NaSrBO3 [No. 14] by DFT-r2SCAN → 44 component of the elastic stiffness tensor in Voigt notation 26.8 GPa, 55 component of the elastic stiffness tensor in Voigt notation 38.0 GPa, 66 component of the elastic stiffness tensor in Voigt notation 60.5 GPa, 15 component of the elastic stiffness tensor in Voigt notation -22.1 GPa, 25 component of the elastic stiffness tensor in Voigt notation 13.4 GPa, 35 component of the elastic stiffness tensor in Voigt notation -7.8 GPa
CsCO2N6 [No. 14] by DFT-r2SCAN → 11 component of the elastic stiffness tensor in Voigt notation 24.5 GPa, 12 component of the elastic stiffness tensor in Voigt notation 12.3 GPa, 13 component of the elastic stiffness tensor in Voigt notation 15.8 GPa, 22 component of the elastic stiffness tensor in Voigt notation 18.7 GPa, 23 component of the elastic stiffness tensor in Voigt notation 3.8 GPa, 33 component of the elastic stiffness tensor in Voigt notation 24.5 GPa